Simulation summary

* m-HfO$_2$(001)/a-SiO$_2$ heterostructure, Hf atom (bonded to 4 O at 1.94 to 2.23 Å and 1 Hf at 3.23 Å; 1.7 Å from the defect's centre; 1.0 Å into the monoclinic HfO2 from the interface) at an O vacancy (charge 0; 0.8 Å into the monoclinic HfO2 from the interface) in a stack: HSE06 (remark: one small model of the interface) IAO-derived net atomic charge q(Hf) in the ground state 1.20 e
* amorphous Al$_2$O$_3$/amorphous In$_3$GaZn$_2$O$_8$ heterostructure, O vacancy with added H (charge +3; 4.7 Å into the amorphous Al2O3 from the interface; nearest its centre are H at 0.0 Å, O at 1.0 Å and O at 2.1 Å) in a stack: PBEsol on HSE06 geometries (remark: atoms' shifts narrowly missed their lab check; one small model of the interface; includes a wider rearrangement of the stack; atoms move off their sites; the passivant doesn't stay bonded at the defect) defect-induced initial-state Al 2p core-level shift for one atom 3.3 Å from the defect center 0.54 eV, defect-induced initial-state Al 2p core-level shift for one atom 3.4 Å from the defect center 0.39 eV, defect-induced initial-state O 1s core-level shift for one atom 3.4 Å from the defect center 0.38 eV
* a-GaZnO (Ga:Zn = 1:2), O atom (neighbours Ga at 1.90 Å (which has 4 O), Ga at 2.00 Å (5 O), Zn at 2.03 Å (4 O), Zn at 2.09 Å (4 O)), defect-free, quenched sample 4, 1 eV broadening, energy scale calibrated to ZnO's measured peak: r²SCAN with a full core hole (remark: such values missed their lab check; a learned potential made the glass) photon energy at which the O K-edge absorption cross section first reaches 0.25 Mb 532.42 eV, O K-edge XAS centroid (528–548 eV) 538.86 eV, oxygen K-edge absorption peak energy (1st of 2 peaks) 534.2 eV, energy position of oxygen K-edge XANES peak 2 of 2 537.9 eV
* nickel disilicide in Fm$\bar{3}$m, additional atom of aluminum, having taken the site of one Si, which it pushed off: r2SCAN (remark: the real crystal may never be dilute in its defects) distance from the Al defect atom to the nearest Si site of the perfect lattice 0.16 Å
* β-Si$_3$N$_4$(0001) functionalized with NH$_2$ at 6.0/nm² and NH at 6.0/nm², band of the Si-N stretch of NH2 bonded to Si (mixed with the motion of the slab's own bonds; the higher in wavenumber of 2 such; 2 modes per cell) at the reacting site after the step Ru(chd)(CO)3 → Ru(chd)(CO)2* + CO (chd = 1,3-cyclohexadiene), 1.5 nm² cell: rev-vdW-DF2 (remark: not checked against measurements; the product may have lower forms) infrared intensity per cell for polarization perpendicular to the surface 18 km/mol
* initially bare amorphous InGaZnO$_4$ surface at an adsorbed HCl coverage of 3.4 nm⁻², reaction HCl(g) → HCl(surface, split or whole), 1.16 nm² cell: HSE06//r²SCAN+rVV10 (remark: not checked against measurements; a rebuilt layer, which a real surface needn't reach; one patch of a glass that a learned potential made) avg. reaction energy, zero to current coverage -2.11 eV, mean energy of reaction for raising the coverage from 1.7 per nm² to this value -2.02 eV
* ordered Ga$_{0.125}$Al$_{0.875}$N in Cm, calcium substituting for aluminum, an ordered alloy, on the 2a site with 4 N neighbours at a mean 1.90 Å: HSE06 (remark: a lower state may be missing; not checked against measurements) PL FWHM (300 K, electron capture, initial charge 0) 0.60 eV
* F-43m AlP host with sulfur incorporated at 3.12% of the phosphorus lattice positions (7.6×10²⁰ cm⁻³), periodic array of neutral dopants, at the undoped r2SCAN lattice, no spin-orbit coupling: r2SCAN (remark: not checked against measurements) zone-folding-corrected Fermi velocity ratio v$_F$(doped)/v$_F$(undoped band) 1, spectral weight of the unfolded band at the Fermi surface 94 %, S-projected weight of the band at E$_F$ 2.9 %, fraction of the band on the replaced host atom prior to doping, at the Fermi surface 1.5 %
* non-crystalline In–Ga–Zn oxide with [In]:[Ga]:[Zn] = 3:1:1, In atom (bonded to 6 O; 3.57 Å from the defect) at an O vacancy (charge +2; the missing O was bonded to 2 In and 1 Ga; nearest metals Ga at 1.7 Å, In at 2.1 Å, In at 2.3 Å, In at 3.2 Å and Ga at 3.3 Å): HSE06 on r²SCAN geometries (remark: such values missed their lab check, which had only other elements; a learned potential made the glass; the sign means little, as η is near 1) ¹¹⁵In NQCC (C_Q) 225 MHz
* rutile TiO2 in P42/mnm, Ag on Ti's site, charge -2, spin 1/2, about C2h symmetry, nucleus: O with 2 Ti at 1.85 Å and 1 Ag at 2.12 Å, 2.12 Å from the atom with the most spin, mean of 2 alike: DD-PBE0 on HSE06 geometries isotropic ¹⁷O hyperfine constant A$_{iso}$ -36.6 MHz, A$_{dip}$(¹⁷O) (A∥ = A$_{iso}$ + 2A_dip) -6.94 MHz, ¹⁷O quadrupolar coupling constant C$_Q$ -2.69 MHz, spin-up minus spin-down electron count in the atom's Voronoi cell 0.044 electrons
* Mo at the Σ3 (111)[1-10] symmetric tilt grain boundary in bcc W, most stable interstitial site, one solute atom per 0.70 nm²: r2SCAN (remark: this method missed its lab check) E$_{seg}$ relative to a substitutional site in bulk W (negative if bound) 1.12 eV
* oxygen interstitial close to the amorphous ZrO$_2$/amorphous Al$_2$O$_3$ interface, 0.9 Å into the amorphous Al2O3 from interface 1, bonded to 2 Al + 1 Zr at charge +2, bonded to 3 Al at charge -2, Fermi level at the VBM of amorphous ZrO2, against O2 molecules: HSE06 (remark: one site in one model; not converged with the cell's size; its depth differs with its charge; not checked against measurements) formation energy for a defect charge of -2 4.68 eV
* bare SrO-terminated tetragonal SrTiO$_3$(001) after adsorption of 7.4 HCl per nm², 1.21 nm² cell: r²SCAN+rVV10 (remark: a rebuilt layer, which a real surface needn't reach) Q$_{Bader}$ (mean, before modification) of surface O that ends up bonded to 1 added H -1.39 e, average Bader charge on surface O atoms with 1 added H, after surface modification -1.33 e, mean length of the intact back bonds to Sr, Ti before the modification (surface O bonded to 1 H of the added atoms) 2.463 Å, mean length of the intact back bonds to Sr, Ti after the modification (surface O bonded to 1 H of the added atoms) 2.451 Å
* TS of the protolysis Ta(OH)$_3$Br$_2$(g) + H$_2$O(g) → Ta(OH)$_4$Br(g) + HBr(g), singlet path, step 2 of 2: ωB97X-D3(BJ) scissile Ta–Br bond distance 4.09 Å, Mayer bond order of the Ta–Br bond broken in the reaction 0.04, scissile H–O bond distance 1.30 Å, Mayer bond order of the H–O bond broken in the reaction 0.32, r_Ta–O (bond formed during the reaction) 2.05 Å, Mayer bond order of the Ta–O bond formed in the reaction 0.74
* the second transition state in the aqueous cleavage of the B-O bond of B(OH)2-OSi(OH)3 (a cluster model of borosilicate glass) by HF2⁻, 1 further explicit water, etchant at 1 mol/L, associative path; at this point: B-O breaks and H transfer: ωB97M-V/SMD//B3LYP-D4 Wiberg bond index of the B–O bond to the leaving group 0.28, partial charge on the central B from IAO population analysis 0.98 e, IAO-derived partial atomic charge on the O being displaced -0.89 e
* GaSb (F-43m) with 6.25% of the Sb atoms replaced by Ge (1.1×10²¹ cm⁻³), periodic array of neutral dopants, at the undoped r2SCAN+rVV10 lattice, no spin-orbit coupling: r2SCAN (remark: not checked against measurements) VBM shift upon doping, with host-core alignment 0.099 eV, valence-band-edge spectral weight after doping 99 %, Ge character of the VBM 4.1 %, shift of the conduction band minimum on doping, referenced to the host atomic cores 0.038 eV, unfolded spectral weight of the conduction band minimum 99 %, Ge character of the CBM 3.2 %